Computed values

We ran HSE06 on r²SCAN geometries on a Ga atom (bonded to 5 O; 2.38 Å from the defect) at interstitial H (charge -1; as a hydroxyl; nearest metals Ga at 2.4 Å, Ga at 2.5 Å, In at 2.6 Å, In at 2.9 Å and Ga at 3.3 Å) in amorphous oxide with a metal composition of In:Ga:Zn = 3:2:1 (remark: such values missed their lab check; a learned potential made the glass; metals trap two of the electrons, and in HSE06 such forms are almost never as stable as charge +1; the sign means little, as η is near 1) and found that its quadrupole coupling C_Q of ⁷¹Ga is -23.1 MHz. When an O atom (bonded to 4 In; 3.91 Å from the defect) at an O vacancy holding one H (charge +1; as H on metal; the missing O was bonded to 3 In and 1 Ga; nearest metals In at 2.1 Å, Ga at 2.2 Å, In at 2.2 Å, In at 2.5 Å and In at 3.4 Å) in a-In-Ga-O (cation ratio In:Ga = 3:1) is calculated with r²SCAN (remark: not checked against measurements; a learned potential made the glass; without the cell's charged background, about 0.2 eV higher per unit of positive charge; with the core hole its sign may differ), the initial-state O 1s binding-energy shift (relative to its element's mean in the defect-free film) is -0.25 eV and the initial-state O 1s binding-energy shift (relative to the same atom without the defect) is 0.04 eV. We ran GGA-PBEsol on one adsorbed Ti atom on the bare (110) surface of InAs (remark: the same calculation in r2SCAN+rVV10 missed its lab check on metal adatoms; the adatom is metastable, as it's lower once it enters or rearranges the surface; it lies within the top layers, so is no ordinary adatom; functionals disagree on its spin) and found that its adsorption energy from the free atom (negative if bound) is -4.221 eV. We ran ωB97X-D3(BJ) on the gas-phase ligand-exchange reaction ZrCl4 + BBr3 → ZrBrCl3 + BBr2Cl and found that its transition-state entropy at 298 K and 1 bar (relative to the separated reactants, singlet path, step 2 of 2) is -174.5 J/(mol K) and its zero-point contribution to the transition-state enthalpy (relative to the separated reactants, singlet path, step 2 of 2) is 2.1 kJ/mol. We ran r²SCAN-D4/SMD//B3LYP-D4 on the breaking of the Hf-O bond in a cluster model of HfO2, Hf(OH)2F-OHf(OH)3, on reaction with H3PO4 in the aqueous phase (+3 explicit H₂O, c(etchant) = 1 mol/L, metal first coordinates the entering group, alternative to the most favorable path found) (remark: this method missed its lab check; the metal has fewer neighbors than in many solids, so may react far more easily than its film; the metal may hold too few waters; ωB97M-V's barriers on metals are below measured ones; forms with a further bridge, which can be much lower, were left out) and found that its Gibbs energy barrier at 25 °C (largest rise from the reactants or any minimum reached first) is 46.9 kJ/mol. When the gas-phase protolysis TaF5 + PH3 → Ta(PH2)F4 + HF is calculated with PBE0-D3(BJ)//ωB97X-D3(BJ) (remark: the same calculation in ωB97M-V missed its lab check on transition metals' reaction enthalpies), the reaction enthalpy at 298 K is 119.8 kJ/mol. When a surface Hf atom (bonded to 5 O and F, and to O of the adsorbate; 3.3 Å below the adsorbate-free surface's top heavy atom) beside intact adsorbed hexafluoroacetylacetone (enol) on a-HfO2 with F coverage of 6.7 nm⁻² (adsorbed at an areal density of 0.84/nm²) is calculated with PBEsol ΔSCF on r²SCAN+rVV10 geometries (remark: its lab check passed, but had no case like this; one small patch, and a learned potential made the glass; the surface is metastable, as it has a lower form; its calibration, in a metal, may not carry over; a bond of the surface opens; less sure for a transition metal in a compound), the core-level Hf 4f7/2 binding energy (from the vacuum level of the adsorbate-free surface, calibrated to one measured line) is 22.04 eV. We ran HISS on Mg on Ga's site next to a vacancy of Ga in beta-Ga2O3 (space group C2/m) (on the Ga site with 4 O neighbours at a mean 1.84 Å and the Ga site with 4 O neighbours at a mean 1.84 Å, net spin 2 μB at charge +2 and 1 μB at charge +1) (remark: the same atoms are lower as another defect) and found that its mass-weighted displacement ΔQ between the charge states (+2/+1) is 2.73 amu^½ Å and its largest displacement of an atom between the charge states (+2/+1) is 0.14 Å. When ZnO (space group P63mc) (wurtzite structure, in compression along [0001], other stresses relaxed) is calculated with r²SCAN, the distance between the Zn-O neighbours that the load stretches most (at 0% compressive strain) is 1.982 Å, the distance between the Zn-O neighbours that the load stretches most (at 0.8% compressive strain) is 1.980 Å, the distance between the Zn-O neighbours that the load stretches most (at 2% compressive strain) is 1.980 Å, the distance between the Zn-O neighbours that the load stretches most (at 4% compressive strain) is 1.981 Å, the distance between the Zn-O neighbours that the load stretches most (at 6% compressive strain) is 1.985 Å and the distance between the Zn-O neighbours that the load stretches most (at 8% compressive strain) is 1.994 Å. When the Ag_Ga defect in cubic ordered Ga0.25Al0.75P (space group P-43m) (ordered compound, μi set to the pure elements) is calculated with r²SCAN with HSE06 band edges + a polaron self-interaction correction (remark: not checked against measurements), the formation energy with Fermi level in mid gap is 2.78 eV and the most stable charge with Fermi level in mid gap is -1 e. We ran LDA on charge-compensated Ba-doped tetragonal Hf0.5Zr0.5O2 (P42/nmc) with Ba on 3.12% of cation sites and vacancies on 1.56% of O sites (Zr16Hf15BaO63 SQS supercell, one configuration, matched to the polar phase's (111) plane at -1% biaxial strain, own lowest-energy orientation) (remark: the same calculation in r2SCAN+rVV10 missed its lab check; the tetragonal cell is distorted, and is tetragonal only on average) and found that its energy relative to the polar Pca21 film is 20.4 meV per formula unit. We ran a mean-field microkinetic model on r²SCAN+rVV10//rev-vdW-DF2 (worse than guessing on published processes) on thermal ALD of CuAl2 on Al/Cu-terminated θ-CuAl2(101) from Cu(hfac)(vtms), then AlH3(N(CH3)3) (doses: 10 Pa for 2 s then 100 Pa for 10 s, with 5 s purges, hfac: hexafluoroacetylacetonate, vtms: vinyltrimethylsilane, SiC5H12) (remark: this model missed its lab check; the precursor already loosens a ligand as it lands; the model has no sink for the precursor's carbon, so any that stays limits growth; some by-products' volatility is assumed; saturation is unsure, as dense layers rebuild the surface; the cycles deposit an excess of the co-reactant's metal, with solid AlF3 favoured; the co-reactant alone keeps depositing its own metal) and found that its net Al growth per cycle (100 °C) is 4100 atoms/nm² and its net Cu growth per cycle (100 °C) is 0.00 atoms/nm². When the band of the skeletal bend at CH bonded to two C and Ru (mixed with the skeletal bend at Ru bonded to five C and four Ta; bend of CH bonded to two C and Ru; the higher in wavenumber of 2 such; 2 modes per cell) at the reacting site after the step RuCp2 → Ru(C5H5)* + C5H5* on clean (110) surface of tantalum (supercell cross-section 1.2 nm²) is calculated with r²SCAN+rVV10 (remark: not checked against measurements; the product may have lower forms), the infrared intensity (per cell, field normal to the surface) is 0.0 km/mol. We ran DD-PBE0 on HSE06 geometries on the Cl_O defect in bixbyite yttria (charge -1, spin 1, about C1 symmetry, nucleus: Y with 5 O at 2.17 to 2.38 Å and 1 Cl at 2.64 Å, 3.96 Å from the atom with the most spin) (remark: hardly checked against measurements for such a metal; the orbital term is left out, and may be large; the isotropic part lacks core polarization) and found that its isotropic ⁸⁹Y hyperfine coupling a is -36.4 MHz and its axial ⁸⁹Y hyperfine coupling b (A∥ = a + 2b) is -1.94 MHz. We ran LAK on r²SCAN geometries on an O atom (bonded to 1 Ga and 3 Zn; 3.13 Å from the defect) at an O vacancy (charge 0; the missing O was bonded to 1 Ga and 2 Zn; nearest metals Ga at 1.5 Å, Zn at 1.5 Å, Zn at 2.2 Å, Zn at 3.2 Å and Zn at 3.6 Å) in amorphous Ga-Zn oxide (Ga:Zn = 1:5) (remark: such values missed their lab check; a learned potential made the glass) and found that its quadrupole coupling C_Q of ¹⁷O is 1.65 MHz. When the band of the bend of OH bonded to Ga (one mode per cell) at the reacting site before the step O-H* + O-Si(SiCl3)Cl2* → (O)2Si(SiCl3)Cl* + HCl (earlier: Si2Cl6 binds at O-H and loses Cl as HCl; SiCl3 = trichlorosilyl) on a-InGaZnO4 surface at a coverage of 6.9 OH/nm² (supercell cross-section 1.2 nm²) is calculated with r²SCAN+rVV10 (remark: such values missed their lab check in r2SCAN+rVV10; one small patch, and a learned potential made the glass), the harmonic wavenumber is 864 cm-1. We ran r²SCAN on a Zn atom (neighbours O at 1.95, 1.99, 2.01 and 2.01 Å; nearest metal In at 3.07 Å; 2.89 Å from the defect) at an O vacancy (charge +2; the missing O was bonded to 2 In and 1 Ga; nearest metals In at 1.4 Å, In at 2.5 Å, Zn at 2.9 Å, Ga at 3.0 Å and Zn at 3.3 Å) in amorphous oxide with a metal composition of In:Ga:Zn = 5:1:3 (remark: such values missed their lab check; a learned potential made the glass; includes a lasting rearrangement of the glass) and found that its quadrupole coupling C_Q of ⁶⁷Zn is -13.3 MHz and its field-gradient asymmetry η is 0.64. When an ordered monolayer of the carboxylic acid C7H6O2 (R-COOH → RCOO* + ½ H2, R = phenyl) on (111) face of bare iridium is calculated with rev-vdW-DF2 (remark: not checked against measurements; a thicker slab probably binds a little more strongly; a small difference, which magnifies errors), the reaction energy per added molecule (on going from 3.93 to 4.49 per nm², negative if favourable) is -0.7 eV and the reaction energy per added molecule (on going from 4.49 to 5.24 per nm², negative if favourable) is -0.9 eV. We ran PBE0-D3(BJ)//ωB97X-D3(BJ) on the gas-phase protolysis MoCp2Cl2 + N2H4 → Mo(NH2NH)CpCl2 + CpH (remark: the same calculation in ωB97M-V missed its lab check on transition metals' reaction enthalpies) and found that its reaction enthalpy at 298 K is 20.7 kJ/mol. We ran r²SCAN+rVV10 on an isolated Ag adatom on 2 ML of pseudomorphic Ag on Ru(0001) (remark: this method missed its lab check on metal adatoms; the adatom is metastable, as it's lower once it enters or rearranges the surface; the added element's arrangement is assumed) and found that its adsorption energy from the free atom (negative if bound) is -2.427 eV. We ran RPBE-D3//r²SCAN+rVV10 on the AsH3/AlN(10-10) adsorption system with a bare substrate (coverage 1.08 per nm², reacted: split into AsH2 (on Al) and H (on N), 1 As-H bond opened) (remark: not checked against measurements; other products may be lower) and found that its reactive adsorption energy from the gas (negative if exothermic) is -1.98 eV. We ran LDA on layered hexagonal (held flat) AlN with Mg on 25% of the cation sites and Zr on 25% of the cation sites, with the dopants filling whole columns along c (variable-cell relaxation to zero stress, Al24Mg12Zr12N48 supercell) (remark: not checked against measurements) and found that its energy relative to the wurtzite phase is 35.7 meV per formula unit. When an In atom (bonded to 5 O; to 6 O without the defect; 2.25 Å from the defect) at an O vacancy (charge +2; the missing O was bonded to 4 In and 1 Zn; nearest metals In at 2.3 Å, In at 2.3 Å, Zn at 2.4 Å, In at 2.4 Å and In at 2.5 Å) in a-In-Zn-O (cation ratio In:Zn = 2:1) is calculated with HSE06 on r²SCAN geometries (remark: such values missed their lab check, which had only other elements; a learned potential made the glass), the quadrupole coupling C_Q of ¹¹⁵In is -240 MHz. When the elementary step *CH3CH(CH3)OH → *CH3CH(CH2)OH + *H on Rh(111) in the presence of 1.9 adsorbed MeCp per nm² (cell cross-section 1.57 nm^2) is calculated with r²SCAN+rVV10//rev-vdW-DF2 (remark: the same calculation in rev-vdW-DF2 missed its lab check on clean surfaces' barriers; the slab's lower magnetic state isn't used; it binds differently on the clean surface; the clean surface's cell may differ in width), the energy of the transition state less that on the clean surface, both relative to the gas is 0.21 eV. We ran PBEsol ΔSCF on r²SCAN+rVV10 geometries on a Ti atom (in C9H24N3Ti; bonded to 3 N, and to O of the surface) of the adsorbed product of the step O-H* + Ti(NEtMe)4 → O-Ti(NEtMe)3* + HNEtMe on hydroxylated anatase TiO2(001) slab with 4.7 terminally bound OH per nm² of surface (adsorbed at an areal density of 0.78/nm²) (remark: its lab check passed, but had no case like this; the real surface's full reconstruction is left out; the product may have lower forms; less sure for a transition metal in a compound) and found that its core-level Ti 2p3/2 binding-energy shift (relative to the substrate's own line) is -2.43 eV. When Mg_Si–P_C in 4H-silicon carbide (space group P63mc) (4H polytype, charge +2, spin 3/2, on the quasi-cubic site of C and the quasi-cubic site of Si, about C3v symmetry, nucleus: Mg with 4 C at 2.09 to 2.36 Å and 1 P at 2.39 Å, part of the defect, 2.09 Å from the atom with the most spin) is calculated with PBEsol on HSE06 geometries, the quadrupole coupling eQVzz/h of ²⁵Mg is 6.12 MHz and the net spin on the atom (in its Voronoi cell) is 0.110 electrons. When a recoiling Sb atom in AlSb (space group F-43m) (bonded to 4 Al, 144-atom cell at 0 K, kicked along [-0.08 -1 -0.75], 33° from pointing at a bonded neighbour, on a line that passes 0.7 Å from the Sb atom 4.3 Å ahead, one trajectory after a recoil of 24.8 eV) is calculated with RPBE on r²SCAN geometries (remark: not checked against measurements), the potential energy over the perfect crystal's (at the trajectory's highest frame) is 16.92 eV. When a Ga atom (bonded to 4 O; 3.98 Å from the defect) at an O vacancy holding one H (charge +1; as H on metal; the missing O was bonded to 1 In and 2 Ga; nearest metals Ga at 1.6 Å, In at 2.3 Å, Ga at 2.7 Å, Ga at 2.9 Å and Ga at 3.2 Å) in a-In-Ga-O (cation ratio In:Ga = 1:5) is calculated with r²SCAN (remark: such values missed their lab check; a learned potential made the glass; includes a lasting rearrangement of the glass), the quadrupole coupling C_Q of ⁷¹Ga is 12.1 MHz and the field-gradient asymmetry η is 0.72. We ran r²SCAN+rVV10 on the reaction B-N-H* + SiH2Cl2 → B-N-SiH2Cl* + HCl (next cycle's ligand exchange; following N-H* + BCl3 → N-BCl2* + HCl and then N-BCl2* + NH3 → N-BCl(NH2)* + HCl and then N-BCl(NH2)* + NH3 → N-B(NH2)2* + HCl; the grafted B is bonded to one NH of the surface) on β-Si3N4(0001) functionalized with 6.0 NH2 and 6.0 NH per square nanometer (slab area 1.50 nm² per cell) and found that its length of the new Si-N bond in the product is 1.70 Å. When interstitial Si in galena (PbS) (space group Fm-3m) (with the pure elements as reservoirs) is calculated with rev-vdW-DF2 with HSE06 band edges (remark: a lower state may be missing; not checked against measurements), the formation energy with Fermi level in mid gap is 1.64 eV and the most stable charge with Fermi level in mid gap is 4 e. When an O atom (bonded to 1 In and 2 Ga; to 1 In and 3 Ga without the defect; 3.33 Å from the defect) at an O vacancy holding one H (charge +1; as H on metal; the missing O was bonded to 1 In and 2 Ga; nearest metals Ga at 1.8 Å, Ga at 1.9 Å, In at 2.1 Å, Ga at 3.0 Å and Ga at 3.3 Å) in a-In-Ga-O (cation ratio In:Ga = 1:2) is calculated with HSE06 on r²SCAN geometries (remark: such values missed their lab check; a learned potential made the glass), the quadrupole coupling C_Q of ¹⁷O is 3.18 MHz. When an Al atom (bonded to 4 O at 1.74 to 1.84 Å; 2.1 Å from the defect's centre; 5.0 Å into the amorphous Al2O3 from the interface) at an O vacancy (charge 0; 5.2 Å into the amorphous Al2O3 from the interface) in a stack of amorphous Al2O3 film on amorphous In3GaZn2O8 is calculated with HSE06 ΔSCF (remark: atoms' shifts narrowly missed their lab check; one small model of the interface; the frozen core made Al's shifts 12% off in test molecules), the core-level Al 2p binding-energy shift (relative to the same atom without the defect) is -0.20 eV.